First-principles data

monoclinic C8H16CuF6N4O4V [P2/c] / r2SCAN+rVV10 shifted to the HSE06 gap / refractive index at 589 nm (along a): 1.59 / refractive index at 589 nm (along b): 1.65 / refractive index at 589 nm (along c): 1.66
SrCaZnBi2 [Cmc21] / r2SCAN+rVV10 / mean electron mass: 0.28 m_e